Q: What does PBEsol give for Zr2VMnGe2 (P-4m2) (remark: doubtful)?
A: The enthalpy of formation is -0.67 eV atom⁻¹.

Q: What does r2SCAN give for La₆RhCo₂(112̄0) surface (P3̄1m) (7.0 Å film)?
A: The mean density of states in a window of roughly ±0.2 eV centred on E_F is 1.095 states/eV per atom.

Task: estimate the SevenNet-0 (machine-learned potential) result for La₃IrNi₂Zn₃ (P6̄2m).
Answer: minimum optical phonon frequency ω_min at the Γ point (imaginary modes negative) 60.06 cm⁻¹

Task: estimate the EAM (force field) result for Co₄PdNi (P6̄m2).
Answer: arithmetic mean of the Voigt and Reuss shear moduli 57.71 GPa, E_VRH 155.9 GPa, elastic modulus C11 258.5 GPa, elastic modulus C12 153.9 GPa, elastic modulus C13 115.7 GPa and elastic modulus C33 282.8 GPa

Task: estimate the mTASK result for BaCoTe₂O₈(100) surface (C2/m) (8.5 Å film).
Answer: calculated band gap 0.73 eV

Q: What does r2SCAN give for the point defect V_Co[0] in ZrCoC (P6̄2m) (27-atom cell, from the pure elements)?
A: The formation energy is 0.17 eV.

Q: What does rMS-RPBEl give for Mg2Zn2S3Se (P4/mmm)?
A: The volume per atom is 18.1 Å³/atom.

Task: estimate the r²SCAN+rVV10 result for cotunnite hafnium dioxide (Pnma).
Answer: enthalpy of formation -3.78 eV atom⁻¹
When HfO2 (monoclinic, P21/c) is measured, the formation enthalpy is -1144.7 kJ/mol, or -3.9547 eV/atom (298 K).

Task: estimate the PBEsol result for BaTaRhO₆(112̄0) surface (P312) (7.9 Å film).
Answer: ionisation energy 5.78 eV

Task: estimate the r²SCAN+SOC result for the (100) surface of Ti5Pd (Cmmm) (8.7 Å film) (remark: doubtful: it includes the strain energy of another functional's geometry).
Answer: specific surface energy 1.90 J/m²

Task: estimate the MS1 result for a sheet of SiTe (C2) (1 layer).
Answer: calculated smallest valence-to-conduction band gap at the same k-point 1.087 eV

Q: What does r2SCAN give for PbHgSn₂Se₄ (Cccm)?
A: The mean density of states in a window of roughly ±0.4 eV centred on E_F is 0.273 states/eV per atom.

Q: What does r²SCAN+rVV10 give for the (010) surface of Hf2NbVN4 (Cm) (7.8 Å film)?
A: The specific surface energy is 3.03 J/m².

Q: What does LDA+SOC give for a sheet of Mo4Se7S (R3m) (1 layer) (remark: doubtful)?
A: The EA is 4.03 eV.

Task: estimate the optB88-vdW result for the point defect Ag_Cs[0] in Cs₂LuAgCl₆ (Fm3̄m) (40-atom cell).
Answer: calculated max. energy gap near E_F 3.287 eV and calculated E_LUMO − E_HOMO 3.287 eV

Task: estimate the HSE06 result for VSn₂(0001) surface (P6₄22) (7.3 Å film) (remark: doubtful: it includes the strain energy of another functional's geometry).
Answer: specific surface energy 0.42 J/m²

Task: estimate the r2SCAN result for Ru substituting for Ir in Mn2IrCo2PtAl2 (P-4m2) (1 in 4) (remark: doubtful: it includes the strain energy of another functional's geometry).
Answer: substitution energy E_sub 1.00 eV

Q: What does vdW-DF2 give for the point defect Arᵢ[0] in Sr₂Ag₃GaAl₄ (P4̄m2) (30-atom cell)?
A: The mean density of states in a window of roughly ±0.4 eV centred on E_F is 0.426 states/eV per atom.

Q: What does PET-OMat-S (machine-learned potential) give for WSeTe (Pmmn) (remark: doubtful: it includes the strain energy of another functional's geometry)?
A: The enthalpy of formation is -0.29 eV atom⁻¹.

Q: What does PET-MAD-S 1.6 (machine-learned potential) give for Ag₂SnSSe₂ (Cmc2₁)?
A: The enthalpy of formation is -0.29 eV atom⁻¹.

Task: estimate the HSE06 result for the (110) surface of BeGeAs2 (I-42d) (15.3 Å film).
Answer: specific surface energy 0.93 J/m²

Task: estimate the WC result for Mn₃AlB₄ (Pmmm).
Answer: mean density of states in a window of roughly ±0.4 eV centred on E_F 0.507 states/eV per atom, DOS spin polarization near E_F 12.77 % and maximum local spin moment 1.592 μB

Q: What does LDA give for SrGaSiH (P3m1) (remark: doubtful: it includes the strain energy of another functional's geometry)?
A: The enthalpy of formation is -0.52 eV atom⁻¹.

Q: What does r²SCAN+SOC give for Pt₄CuGa(100) surface (C2/m) (22.0 Å film)?
A: The calculated band gap is 0.00 eV.

Q: What does PBEsol give for Na2CdSnS4 (I-4)?
A: The enthalpy of formation is -0.79 eV atom⁻¹.

Q: What does HSE06 give for InGa3AsSb3 (Pmm2)?
A: The calculated max. energy gap near E_F is 0.350 eV and the calculated E_LUMO − E_HOMO is 0.350 eV.

Q: What does PBEsol give for a neutral Zr-on-Ti antisite (site 1 of 3) in ZrTi3NbN5 (R3m) (40-atom cell)?
A: The mean density of states in a window of roughly ±0.4 eV centred on E_F is 0.383 states/eV per atom.

Task: estimate the vdW-DF2 result for Ru₃PtGa₄(101̄0) surface (R3̄m) (4.9 Å film).
Answer: mean density of states in a window of roughly ±0.2 eV centred on E_F 0.989 states/eV per atom

Task: estimate the r²SCAN+D3(BJ) result for Bi₄Se₂S (C2/m).
Answer: volume per atom 29.9 Å³/atom

Task: estimate the r2SCAN result for the point defect Cd_Ag in YAgS₂ (P2/m) (1 in 8) (remark: doubtful: it includes the strain energy of another functional's geometry).
Answer: substitution energy E_sub 0.76 eV

Task: estimate the PBEsol result for Heusler TiCu₂Al(110) surface (8.4 Å film).
Answer: vacuum work function 4.60 eV

Q: What does SCAN give for the (11-20) surface of MgPb3SnS5 (R3m) (6.1 Å film) (remark: doubtful: it includes the strain energy of another functional's geometry)?
A: The specific surface energy is 0.52 J/m².